Calculated properties

Formula  Symmetry  Method  Electrons per atom (filled shells, Zr 4d)  Band centre from the Fermi level (filled shells, Zr 4d) [eV]  Electrons per atom (filled shells, Ti 3d)  Band centre from the Fermi level (filled shells, Ti 3d) [eV]  Electrons per atom (filled shells, Ni 3d)  Band centre from the Fermi level (filled shells, Ni 3d) [eV]
ZrTiNi2  No. 11  DFT (r2SCAN)  3.2  -2.24  2.9  -2.05  8.8  -2.47